delafossite silver indium oxide (#166), +3.6% isotropic strain within the (0001) plane by PET-MAD-S 1.6 (machine-learned potential) => average lattice thermal conductivity at 300 K 11.21 W/(m K), phonon thermal conductivity κph in the plane normal to c at 300 K 9.746 W/(m K), lattice thermal conductivity κL along c at 300 K 14.13 W/(m K), average lattice thermal conductivity of the isotopically pure crystal at 300 K 11.24 W/(m K)
CrB-type nickel monoboride, -1.2% isotropic strain within the (100) plane by CHGNet 0.3.0 (machine-learned potential) => energy relative to the unstrained structure 1.484 meV per atom, ⟨σ∥⟩ (tension positive) -2.426 GPa
fluorite-type CoSi2 (Fm-3m), at 10 GPa by GGA-PBEsol (remark: without LO-TO splitting) => top zone-centre optical mode 374 cm^-1
ordered Ta0.5Nb0.5B (#187) by r²SCAN => average DOS within approximately ±0.2 eV of the Fermi level 0.128 states/eV per atom, directionally averaged bare plasma frequency 2.710 eV, free-carrier plasma energy in the ab plane 2.158 eV, free-carrier plasma energy in the c direction 3.567 eV, directionally averaged resistivity–mean free path product 39.94 10⁻¹⁶ Ω m², resistivity–mean free path product in the basal plane 57.46 10⁻¹⁶ Ω m²
LaAg (#221) by PBE+SOC => average DOS within approximately ±0.2 eV of the Fermi level 1.067 states/eV per atom, mean Fermi velocity ⟨vF⟩ 4.618 10⁵ m/s
GaBPSb (#156), [0001] axis strained uniaxially by -3% by MACE-MPA-0 (machine-learned potential) => V/N 19.5 Å3/atom
stannic chloride (#139) by HSE06@PBE => calculated electronic band gap 2.30 eV
B2 MgAg, +4.5% isotropic strain within the (001) plane by GGA-PBEsol (remark: doubtful: the k-mesh, or the interpolation on it, may be too coarse) => lowest optical phonon frequency at Γ (imaginary shown as negative) 186.4 cm^-1